Computed values

PBEsol predicts that a (111) film of Rb2ZrBr6 (about 12 Å thick (on the ordered crystal's own axes), with K for the outermost Rb) has an ionization potential of 6.44 eV.
r²SCAN predicts that a LiNaTe(010) slab in Pnma (4.6 Å slab) has an ionization potential of 4.45 eV.
HSEsol gives the (110) surface of Mg2SeTe in P4/mmm (11.4 Å film) an ionization potential of 5.74 eV.
LDA predicts that a sheet of epsilon-InSe in P-6m2 (1 layer) has an ionization potential of 6.07 eV.
SCAN predicts that the (110) surface of In2SbBi in I-42d (9.4 Å film) has an ionization potential of 4.47 eV.
rMS-RPBEl gives a Nb$_2$Sr$_2$O$_7$(110) slab in C2/m (16.9 Å slab) an ionization potential of 6.00 eV.
r2SCAN+D3(BJ)-ATM gives the (010) surface of K2SrZn2S4 in C2/m (6.0 Å film) an ionization potential of 2.87 eV.
LDA gives an AuCuRb$_2$Cl$_6$(100) slab in I4/mmm (7.0 Å slab) an ionization potential of 6.38 eV.
HSE06 gives a sheet of TiS2I2 an ionization potential of 6.44 eV.
r²SCAN gives a Zn$_2$CdMg$_2$Se$_5$(100) slab in Imm2 (8.2 Å slab) an ionization potential of 6.18 eV.
HSE06 gives a Ga$_2$InAs$_2$Sb(010) slab in Cm (10.5 Å slab) an ionization potential of 5.18 eV.
HISS gives the (001) surface of LiAlSi2O6 in C2/c (7.4 Å film) an ionization potential of 7.98 eV.